With PBEsol, we obtain for indium gallium nitride (In$_{3}$GaN$_{4}$) in C2/m, #12 (-0.8% biaxial strain in the (001) plane) an effective mass of electrons of 0.09 m_0. With RPBE, we obtain for CaSO4 in F-43m (+1% uniaxial strain along [111]) an effective mass of electrons of 0.70 m_0. Calculations on lanthanum yttrium aluminum oxide (LaYAl$_{2}$O$_{6}$) in I$\bar{4}$2m, #121 (-1.5% uniaxial strain along [001]) with optB86b-vdW yield an effective mass of electrons of 0.65 m_0. With LDA, we obtain for BaLiTeF in P4/nmm an effective mass of electrons of 0.48 m_0. With PBE, we obtain for Li$_{4}$NCl in R$\bar{3}$m, #166 an effective mass of electrons of 0.40 m_0. Calculations on Ge$_{2}$Si$_{3}$ in C2/m, #12 (+1% biaxial strain in the (001) plane) with GFN1-xTB (tight binding) (remark: doubtful: the gap is so narrow that the bands may be inverted) yield an effective mass of electrons of 0.29 m_0. Calculations on gallium scandium oxide (GaScO$_{3}$) in Cm, #8 (on the lattice of GaAlO3) with LDA yield an effective mass of electrons of 0.44 m_0. Calculations on Al$_{6}$PAs$_{5}$ in Pm, #6 (-4.5% biaxial strain in the (001) plane) with PBEsol yield an effective mass of electrons of 0.29 m_0. Calculations on hafnium titanium oxide (HfTiO$_{4}$) in P$\bar{4}$m2, #115 with PBEsol (remark: doubtful) yield an effective mass of electrons of 1.03 m_0. With r²SCAN, we obtain for zinc aluminum oxide (Zn$_{2}$Al$_{2}$O$_{5}$) in P6$_{3}$/mmc, #194 (at 4 GPa) an effective mass of electrons of 0.34 m_0. Calculations on cadmium zinc chloride (CdZnCl$_{4}$) in I$\bar{4}$, #82 with AM05+U yield an effective mass of electrons of 0.48 m_0. With r2SCAN+D3(BJ), we obtain for CdSSe$_{4}$ in Pmn2$_{1}$, #31 (-1.6% uniaxial strain along [100]) (remark: doubtful) an effective mass of electrons of 1.04 m_0. Calculations on KLiBi2O6 in R3 with PBEsol+D3(BJ) yield an effective mass of electrons of 0.69 m_0. Calculations on SnGe2Si3N8 in Pm (at 5 GPa) with PBEsol yield an effective mass of electrons of 0.38 m_0. Calculations on ceria (CeO$_{2}$) (+1% biaxial strain in the (111) plane) with PBEsol (remark: doubtful) yield an effective mass of electrons of 3.25 m_0. With r2SCAN+rVV10, we obtain for h-BN (at 2 GPa) an effective mass of electrons of 0.48 m_0. Calculations on a sheet of Ga3N3H2 with PBEsol yield an effective mass of electrons of 0.47 m_0. Calculations on NaLi2F3 in I4/mmm with rSCAN yield an effective mass of electrons of 0.72 m_0. With PBEsol, we obtain for matlockite-type BaFCl in P4/nmm, #129 an effective mass of electrons of 0.54 m_0. With PBEsol, we obtain for Cd$_{4}$Si$_{3}$GeN$_{8}$ in P1, #1 (on the lattice of Zn4Si3GeN8) an effective mass of electrons of 0.34 m_0. With PBEsol, we obtain for CdZnSe2 in P63mc (+3% biaxial strain in the (0001) plane, other dimensions held) an effective mass of electrons of 0.06 m_0. Calculations on Hf$_{2}$N$_{2}$O in Cmcm, #63 (on the lattice of Ti2N2O) with optB86b-vdW yield an effective mass of electrons of 0.25 m_0. With MS2, we obtain for K$_{2}$Y$_{2}$S$_{3}$O in Pm, #6 (remark: doubtful) an effective mass of electrons of 0.63 m_0. Calculations on SnSiO$_{4}$ in Imm2, #44 with PBE yield an effective mass of electrons of 0.74 m_0. With rSCAN, we obtain for monoclinic Pb₄SSeTe₂ in Pm an effective mass of electrons of 0.17 m_0. With WC, we obtain for RuSbS in P21/c (+1.5% uniaxial strain along [010]) an effective mass of electrons of 0.67 m_0. Calculations on ScSbSe$_{2}$Te in R3m, #160 with LDA (VWN) yield an effective mass of electrons of 1.30 m_0. Calculations on Si$_{2}$GeO$_{6}$ in C222, #21 (+2% biaxial strain in the (001) plane) with GLLB-SC yield an effective mass of electrons of 0.60 m_0. With GLLB-SC, we obtain for gallium aluminum arsenide (Ga$_{2}$AlAs$_{3}$) in Imm2, #44 (+2% biaxial strain in the (001) plane, other dimensions held) an effective mass of electrons of 0.07 m_0. With PBEsol, we obtain for indium aluminum oxide (InAlO$_{3}$) in R32, #155 an effective mass of electrons of 0.25 m_0. Calculations on Li2ZrTeO6 in R3 (-0.8% biaxial strain in the (0001) plane) with LDA+SOC yield an effective mass of electrons of 0.84 m_0. Calculations on half-Heusler TiNiSi with PBEsol yield an effective mass of electrons of 0.87 m_0.